Computed values

Q: What does hybrid DFT (HSE06) give for Nb on Si's site in 3C-SiC [F-43m] (charge +1) (remark: from a small supercell, whose images affect the defect strongly)?
A: The interatomic separation r(Nb-C) for the 4 C atoms closest to Nb is 2.01 Å and the Nb–C stretching force constant for the 4 nearest C neighbors is 15.7 eV/Å².